DFT results

Co1 Ni2 Zn1 (space group Pmmm) by r2SCAN => states at the Fermi level 0.72 per eV per atom